the RbPa<sub>2</sub>As<sub>3</sub>(0001) surface (P-3m1) was studied in DFT-PBE, where its surface formation energy equals 0.41 J m-2.

the ScAsTe(010) surface (Cmcm) was studied in DFT-PBE, where its surface formation energy equals 0.01 J m-2.

Within DFT-PBE, the Ba<sub>2</sub>Pt<sub>2</sub>Cd(011) surface (Immm) is found to have a surface formation energy of 0.40 J m-2.

the NaCl-type VH(210) surface was studied in DFT (r2SCAN), where its surface formation energy equals 1.69 J m-2.